{"formula": "(101) orthorhombic Ca2TmCu6Ge6 surface", "sg": "Fmmm", "xc": "r2SCAN", "surface energy [J/m2]": 1.1}